DFT results

Crystal  Space group  Case  measured  Functional  Remark  Result
CGe₃Sn  Imm2  -  -  MACE-MPA-0 (machine-learned potential)  -  atomic volume 19.2 A^3/atom
Al₇CoMoRu₂  Cm  -  -  PBEsol+SOC  -  calculated E_gap 0.00 eV
O₂Sr  Pnma  -1.6% (001) biaxial strain  -  r²SCAN  -  median energy of optical transitions 10.08 eV; average in-plane stress (tensile positive) -1.481 GPa
Mo₂W₇  P3̄m1  -  -  PET-OMat-S (machine-learned potential)  -  incompressibility 284 GPa
Fe₃N₂  R3̄c  parallel spin alignment  -  AM05  -  average DOS within approximately ±0.2 eV of the Fermi level 1.033 states/eV per atom; spin polarization ratio near the Fermi energy -36.04 %; largest single-site spin moment (m_max) 0.446 μB
As₄B₃Bi₂Ga₃  P3m1  -  -  HSE06  doubtful: the step to a band edge, which was taken from another method's bands, may not hold here  calculated E_gap 0.16 eV
Mo₆PbSn  P4/mmm  -  -  r2SCAN+rVV10+SOC  -  average DOS within approximately ±0.2 eV of the Fermi level 0.893 states/eV per atom
In₃Se  Imm2  -  -  r2SCAN+SOC  -  average DOS within approximately ±0.2 eV of the Fermi level 0.313 states/eV per atom; average v_F 9.148 10⁵ m/s
hexagonal GaInO₃  -  shear strain of +2.25% between the [112̄0] and [0001] directions  unstrained GaInO3 (β-Ga2O3 type, C2/m): band gap 3.3 eV (approximate)  HSE06  -  calculated E_g (direct) 3.504 eV; elastic strain energy 1.839 meV atom⁻¹; shear stress 2.279 GPa
As₃GaIn₄Sb₂  Cm  -  -  HSE06  -  calculated E_gap 0.15 eV
Ta7Li6  R-3m  on the lattice of Ta7Cu6  -  r²SCAN  -  calculated E_gap 0.00 eV
As₂Cu₂Er  P3̄m1  lattice parameters set to UCu₂As₂ values  -  PBEsol  -  average DOS within approximately ±0.2 eV of the Fermi level 1.492 states/eV per atom; spin polarization ratio near the Fermi energy -65.47 %; largest single-site spin moment (m_max) 2.601 μB